First-principles data

Crystal	Space group	Functional	Result
CaInGaBi	Pmmm	r2SCAN+rVV10	closest Ca–Bi contact distance 3.23 angstrom; closest In–Ga contact distance 3.23 angstrom
LaNiIO6	P312	r2SCAN shifted to the HSE06 gap	refractive index for 589 nm light polarised normal to the c axis 1.96; nc(589 nm) 1.92